First-principles data

When an O atom (bonded to 1 In, 1 Ga and 2 Zn at 1.89 to 2.17 Å) in amorphous InGaZnO4 (cooled at 270 K/ps) (defect-free, quenched sample 6) is calculated with r²SCAN with semicore states (remark: such values missed their lab check; a learned potential made the glass), the C_Q (e²qQ/h) of ¹⁷O is 1.82 MHz. We ran HSE06 ΔSCF on r²SCAN+rVV10 geometries on a C atom (bonded to H and 2 C) of gaseous hexafluoroacetylacetone (enol) (Hhfac) (molecule in isolation) and found that its C 1s BE (vs. E_vac, one-point calibration to experiment) is 291.83 eV and its C 1s binding energy shift relative to C bonded to 4 H in gas-phase CH4 is 0.99 eV. When ThCr2Si2-type LaIr2Si2 (at the r2SCAN equilibrium geometry) is calculated with r²SCAN + spin-orbit coupling + Boltzmann transport with a constant relaxation time (remark: the same calculation in r2SCAN missed its lab check on Hall coefficients for a constant mean free path; so anisotropic that a polycrystal's value can lie far from the mean), the low-field ordinary Hall constant at 295 K for a field applied along the a direction (positive if hole-like) is 4.63 ×10⁻¹⁰ m³/C, the low-field ordinary R_H (295 K, H ∥ c) is 3.36 ×10⁻¹⁰ m³/C and the ordinary Hall coefficient R_0 in the weak-field limit at 295 K, averaged over directions (negative for electron-like carriers) is 4.21 ×10⁻¹⁰ m³/C. When gaseous FeCl(CO)4 (name: tetracarbonylchloroiron) is calculated with B2GP-PLYP-D3(BJ)//ωB97X-D3(BJ) (remark: not checked against measurements), the vertical ionization energy is 9.08 eV. When an O vacancy (charge +1) in amorphous In-Ga oxide (In:Ga = 1:5) is calculated with HSE06 on r²SCAN geometries (remark: not checked against measurements; a learned potential made the glass; such forms are almost never the stable ones; some sites may ionize in a larger cell; some sites aren't minima in HSE06), the average overall EPR linewidth (standard deviation) from In, Ga and H hyperfine interactions for 25 sites is 134.5 mT, the standard deviation σ of the entire electron paramagnetic resonance spectrum due to indium, gallium and hydrogen hyperfine splittings, smallest of 25 sites is 53.5 mT, the square root of the second central moment of the full In, Ga and H EPR hyperfine pattern, maximum over 25 sites is 427.9 mT and the SD (1σ) of the rms width of the whole EPR hyperfine pattern (In, Ga and H nuclei, 25 sites) is 98.5 mT. When Al(N(CH3)2)(CH3O)* decomposition to Al(N(CH3)2)* and CH3O* on aluminum-terminated Al3Ta(110) is calculated with rev-vdW-DF2 (remark: this method missed its lab check), the barrier height from the adsorbed reactant to the transition state is 0.57 eV. We ran DFT (PBEsol) on CaHfO3 crystallized in a perovskite lattice (film with 0% biaxial strain in the (111) plane, P21/c symmetry, pseudocubic frame with a ≤ b ≤ c, single-domain state at constant strain and 0 K) (remark: not checked against measurements) and found that its large-signal out-of-plane permittivity over ±1 MV/cm is 32.3, its induced polarization along the film normal at E = 1 MV/cm is 2.77 μC cm⁻² and its stored energy density at an out-of-plane field of 1 MV/cm is 1.38 J/cm³. We ran transition-state theory on ωB97M-V//PBE0-D3(BJ) on the gas-phase reaction TaF4(NEtMe) → TaF4(NHMe) + C2H4 (remark: not checked against measurements) and found that its log10 of the first-order rate coefficient at the high-pressure limit, in s⁻¹, at 200 °C is -19.0, its log10 of the first-order rate coefficient at the high-pressure limit, in s⁻¹, at 300 °C is -13.3 and its log10 of the first-order rate coefficient at the high-pressure limit, in s⁻¹, at 400 °C is -9.2. We ran LAK on r²SCAN geometries on an O atom (bonded to 3 In; 3.61 Å from the defect) at an O vacancy holding one H (charge +1; as H on metal; the missing O was bonded to 1 In and 2 Ga; nearest metals Ga at 2.1 Å, Ga at 2.5 Å, In at 3.1 Å, Ga at 3.2 Å and Ga at 3.6 Å) in amorphous InGaO_x (In/Ga = 2/1) (remark: such values missed their lab check; a learned potential made the glass) and found that its C_Q (e²qQ/h) of ¹⁷O is 3.96 MHz. We ran PBE0-D3(BJ)/SMD//B3LYP-D4 on the aqueous-phase reaction between H2O2 and SiH2(SiH3)2 forming H2O and SiH2(SiH3)(OSiH3) (1 M undissociated species in pure water, implicit solvent only) (remark: checked against only a few measurements) and found that its ΔG_rxn at 25 °C is -463.2 kJ mol⁻¹. When N2 adsorbed on Si-terminated ZrSi2(021) (axes c < a < b) is calculated with detailed balance with unit sticking on optB88-vdW//rev-vdW-DF2 (remark: the same calculation in rev-vdW-DF2 missed its lab check on binding energies), the log10 k_des(200 °C) in s⁻¹ is 11.7, the log10 k_des(300 °C) in s⁻¹ is 12.3 and the log10 k_des(400 °C) in s⁻¹ is 12.6. When the He–La pair (neutral atoms, isolated) (lowest state identified, spin-unrestricted SCF) is calculated with scalar-relativistic r²SCAN, the difference between the numbers of majority- and minority-spin electrons at 1.2 Å is 3, the difference between the numbers of majority- and minority-spin electrons at 1.3 Å is 3, the difference between the numbers of majority- and minority-spin electrons at 1.4 Å is 3, the difference between the numbers of majority- and minority-spin electrons at 1.5 Å is 3, the difference between the numbers of majority- and minority-spin electrons at 1.6 Å is 3 and the difference between the numbers of majority- and minority-spin electrons at 1.8 Å is 3. When an O atom (bonded to 2 In and 1 Ga; to 3 In and 1 Ga without the defect; 2.32 Å from the defect) at an O vacancy holding two H (charge 0; as two H on metals; the missing O was bonded to 1 In and 2 Ga; nearest metals Ga at 1.8 Å, In at 2.1 Å, Ga at 2.5 Å, Zn at 3.3 Å and Ga at 3.4 Å) in amorphous 2:3:1 indium-gallium-zinc oxide is calculated with LAK on r²SCAN geometries (remark: such values missed their lab check; a learned potential made the glass), the C_Q (e²qQ/h) of ¹⁷O is -3.88 MHz. When a substrate-free HfO2 film with a thickness of 8 cation layers, cut parallel to the (111) plane of the polar Pca21 crystal (polar axis along c, 4 H2O adsorbed on each surface and 1 H⁺ transferred from the positive to the negative surface per 45 Å² cell) is calculated with r²SCAN+rVV10 (remark: not checked against measurements), the effective coordination number (ECN) in cation layer 7, counting from the positively polarised face is 6.8 and the effective coordination number (ECN) in cation layer 8, counting from the positively polarised face is 6.7. When L10 NiZn (at the r2SCAN equilibrium geometry) is calculated with HSE06 hybrid DFT, the areal ballistic conductance for transport normal to the (001) plane is 1.05 ×10¹⁵ S/m², the areal ballistic conductance for transport normal to the (100) plane is 0.672 ×10¹⁵ S/m², the areal ballistic conductance for transport normal to the (110) plane is 0.576 ×10¹⁵ S/m², the areal ballistic conductance for transport normal to the (101) plane is 0.778 ×10¹⁵ S/m² and the areal ballistic conductance for transport normal to the (111) plane is 0.730 ×10¹⁵ S/m². We ran scalar-relativistic LDA on an isolated pair of neutral N and Pt atoms (lowest electronic state found, relative to the separate atoms) (remark: not checked against measurements; lacks spin-orbit coupling, which matters here) and found that its interaction energy ΔE_int at 1.4 Å is -2.872 eV and its interaction energy ΔE_int at 1.5 Å is -4.921 eV. We ran RPBE on r²SCAN geometries on a neutral Mo vacancy in Mo2N in I41/amd (remark: not checked against measurements; the host's order may not be its lowest; the perfect host can distort, which makes this less sure; the ideal crystal is unstable in this method) and found that its formation energy referenced to bulk Mo is 0.16 eV. We ran harmonic transition-state theory on RPBE//rev-vdW-DF2 on the reaction CH3C(CH2)CHC(CH3)CH2O* + O* → CH3C(CH)CHC(CH3)CH2O* + OH* on Ru(10-11) and found that its log₁₀(k_1/s⁻¹), forward step, per site with θ = 1 for each adsorbed reactant, T = 200 °C is 0.4, its log₁₀(k_1/s⁻¹), forward step, per site with θ = 1 for each adsorbed reactant, T = 300 °C is 2.7, its log₁₀(k_1/s⁻¹), forward step, per site with θ = 1 for each adsorbed reactant, T = 400 °C is 4.3 and its log10 k_b (s⁻¹ per site, unit coverages) at 300 °C is 3.8. We ran optB88-vdW//rev-vdW-DF2 on the decomposition of surface-bound SiH3OH to surface-bound SiH3 and OH on silicon-terminated Mo5Si3(110) (remark: the same calculation in rev-vdW-DF2 missed its lab check) and found that its barrier height from the adsorbed reactant to the transition state is 1.23 eV and its transition-state energy relative to the gas-phase reactant is -0.01 eV. We ran HSE06 hybrid DFT on an O vacancy with added N near the interface of amorphous Al2O3 on amorphous InGaZn4O7 (0.2 Å into the amorphous InGaZn4O7 from interface 2) (remark: one site in one model; the glass itself may hold the carrier; this method missed its lab check) and found that its (+2/0) charge transition level above the VBM of amorphous InGaZn4O7 is 1.79 eV. We ran r²SCAN+rVV10 on a neutral Pb atom on Si's site in clean Si(001)-2×1 (2.36 nm² cell) and found that its average length of the bonds to the host lattice formed by lead in the topmost atomic plane is 2.77 Å, its mean Pb–host bond distance with Pb in the 2nd atomic layer is 2.69 Å, its mean length of the Pb atom's bonds to the host (in the third atomic layer (between the dimer rows)) is 2.62 Å, its mean length of the Pb atom's bonds to the host (in the third atomic layer (under a dimer row)) is 2.81 Å, its mean length of the Pb atom's bonds to the host (in the fourth atomic layer (between the dimer rows)) is 2.61 Å and its mean length of the Pb atom's bonds to the host (in the fourth atomic layer (under a dimer row)) is 2.59 Å. We ran scalar-relativistic CCSD(T) on the Be–Ti pair (neutral atoms, isolated) (lowest-lying state found, central collision (b = 0), energy in the centre-of-mass frame) (remark: not checked against measurements) and found that its internuclear separation at closest approach for E = 1000 eV is 0.2835 Å and its internuclear separation at closest approach for E = 3000 eV is 0.1628 Å. When Be on Sn's site in free-standing monolayer 1T-SnS2 is calculated with rev-vdW-DF2 (remark: the same atoms are lower as another defect; such values missed their lab check), the (+/2+) CTL above the VBM is 0.19 eV, the (+/2+) CTL below the CBM is 1.30 eV, the vacuum-aligned ε(+2/+1) is -6.76 eV, the (0/+) CTL above the VBM is 0.29 eV, the (0/+) CTL below the CBM is 1.20 eV and the vacuum-aligned ε(+1/0) is -6.66 eV. We ran RPBE//r²SCAN+rVV10 on the reaction HF(g) → HF(surface, split or whole) on HF-dosed-and-adsorbed Si(100)(2×1)-H (one H atop each dimer atom, 3.4 HF taken up per nm²) (1.18 nm^2 surface supercell) (remark: r2SCAN+rVV10 missed its lab check on metals; a rebuilt layer, which a real surface needn't reach) and found that its integral reaction energy at this coverage, averaged from zero coverage is -0.90 eV and its incremental reaction energy, averaged from 2.5 per nm² up to this coverage is -1.15 eV. When the gas-phase reaction MoCp2 + Si(NH2)4 → MoH(NHSi(NH2)3)Cp2 (second reactant: a molecular model of an amino group; surface modeled: silicon nitride) is calculated with ωB97X-D3(BJ), the H–N distance in the product (broken bond) is 2.39 Å, the Mayer bond index for the cleaved H-N bond in the product is 0.00, the length of the newly formed Mo–H bond in the product is 1.66 Å, the product Mayer bond order for the newly created Mo–H bond is 0.82, the length of the newly formed Mo–N bond in the product is 2.09 Å and the product Mayer bond order for the newly created Mo–N bond is 0.80. When a zero-bias junction of w-Al0.67Sc0.33N(0001) with Ti-terminated TiN(111) on both sides (8 cation planes thick, ordered alloy with zigzag chains of the rarer cation, at +1% biaxial strain, rock-salt TiN strained to fit the film, abrupt single-domain model) is calculated with PBEsol with a finer k-mesh on r²SCAN+rVV10 geometries (remark: the same calculation in HSE06 missed its lab check), the n-type SBH (polarization away from the interface) is 0.45 eV, the n-type SBH (polarization into the interface) is 1.38 eV, the hole barrier Φ_h at the interface with negative bound polarization charge is 2.37 eV and the hole Schottky barrier height with polarization pointing toward the interface is 1.43 eV. When the reaction C2H2N3* + H* → triazole at a full inhibitor layer of 1,2,4-triazole (bound by triazole + OH* → C2H2N3* + H2O; 3.4 per nm²) on amorphous SiO2 with 4.1 OH per nm² (1.45 nm² cell) is calculated with r²SCAN+rVV10 (remark: this method missed its lab check on layers' densities and losses; one patch of a glass that a learned potential made; the slab has a lower form), the E_rxn, separated final state is 2.02 eV. When an isolated Mo adatom on strained Cu(110) (in-plane ε_xx = ε_yy = −1.5%) is calculated with transition-state theory on PBEsol with r²SCAN+rVV10's prefactor (remark: not checked against measurements; the adatom is metastable, as it's lower once it enters or rearranges the surface; functionals disagree on its spin; the prefactor is assumed, and may be tenfold off; only a scale, as the barrier is under 3 kT), the k_ex per path, adatom ↔ surface atom (T = 250 °C) is 1.2e+11 s⁻¹ and the k_ex per path, adatom ↔ surface atom (T = 400 °C) is 2.2e+11 s⁻¹. When a F–O defect pair (F_O–O_N) in Si2N2O in Cmc2_1 (charge -2, atom: F with 1 Si at 1.81 Å, part of the defect) is calculated with HSE06 ΔSCF on r²SCAN geometries (remark: such values missed their lab check, which had only other elements), the F 1s core-level shift with respect to F_O in the +1 charge state is -6.63 eV. When a substitutional Pt impurity at the W site (Pt_W) in 2H-WSe2 is calculated with r²SCAN+rVV10 (remark: this charge state isn't settled), the Q_Bader(Pt), q = 0 is -0.07 e. When ε-Ti2N in P4_2/mnm ((110) single crystal, transport along [001], fully diffuse surface scattering (p = 0)) is calculated with r²SCAN + a Boltzmann size-effect model (remark: not checked against measurements; its bulk resistivity comes from a calculation that missed its lab check), the 295 K resistivity of a 5 nm-thick film is 17.5 μΩ cm, the 295 K resistivity of a 10 nm-thick film is 15.1 μΩ cm and the 295 K resistivity of a 20 nm-thick film is 14.0 μΩ cm. We ran ωB97M-V//ωB97X-D3(BJ) on the gas-phase dissociation LaCl2(OiPr)⁻ → LaCl(OiPr)⁻ + Cl (remark: not checked against measurements) and found that its 0 K dissociation energy is 5.37 eV.